DFT results

formula & space group & case & method & result \\
\hline
Pd5Se2 & P-1 & S substituting for Se, 1 in 8 & DFT-r2SCAN & lattice constant a 5.524 Å; b-axis length 6.056 Å; unit cell dimension c 7.475 Å; average distance from the impurity site to the 7 nearest atoms 2.459 Å; per-atom volume change ΔV/V0 -0.855 % \\
BaIrAlO6 & P312, trigonal & - & B3LYP & calculated widest DOS gap near the Fermi level EF 1.348 eV; calculated HOMO-LUMO gap 1.348 eV \\
Rh3PtAl4 & P4/mmm & (110) surface, 10.4 Å film & r²SCAN+SOC & WF 4.82 eV \\
Cd6S4SeTe & P1, triclinic & manganese-for-cadmium substitution (MnCd) (next to 2 S, 1 Se and 1 Te), 1-in-12 replacement & r²SCAN+rVV10 & total spin moment ms of the cell 5 μB; largest single-site spin moment (m_max) 4.364 μB \\
SrCaAu2Zn2(11-20) & P-3m1, trigonal & d_slab = 11.3 Å & DFT-PBEsol & WF 3.44 eV \\
MgScNi & P-62m, hexagonal & - & optPBE-vdW & E_f -0.31 eV/atom \\
CoMnS3(100) & P21/m, monoclinic & d_slab = 11.3 Å & DFT-r2SCAN & magnetic moment 0.80 Bohr magnetons per atom \\
ScZr6N8 & Fm-3m, cubic & neutral nitrogen-site vacancy (VN) (6-fold site), 30-site supercell & MS-PBEl & N(E) within ~0.4 eV of EF 0.176 states/eV per atom \\